DFT results

AlYGeO₅ (Pbam), Si incorporated on the Ge sublattice, sublattice concentration 1/4 by r²SCAN => ΔE_sub -3.1 eV
Sc4GaN5 (I4/mmm), In substituting for Sc (site 2 of 2), 1 in 20 by r²SCAN => ΔE_sub 4.8 eV
AlZn₃Ca (I4mm), (1 0 0)-oriented surface, 4.2 Å slab by DFT-LDA (remark: doubtful: it includes the strain energy of another functional's geometry) => surface energy 1.0 J/m2
Ga₃Na₂KTe₆ (C2/m) by PET-MAD-S 1.6 (machine-learned potential) => Debye temperature ΘD from the average sound velocity 132.0 K
Ga₃PtZr₄ (Pmm2) by r²SCAN => lattice constant a 3.872 Å, unit cell dimension b 3.875 Å, unit-cell edge length c 10.31 Å
HgRbBr₃ (C2/m), (1 1 0)-oriented surface, 8.3 Å slab by HSE12s => calculated VBM–CBM gap 3.9 eV
PdCaBN (P4/nmm), (1 0 0)-oriented surface, 9.3 Å slab by HISS => calculated VBM–CBM gap 0.3 eV
Mo₄W₄Ta (I4/mmm), (1 0 0)-oriented surface, 18.9 Å slab by r²SCAN => density of electronic states g(E) within roughly 0.2 eV on either side of the Fermi level 0.657 states/eV per atom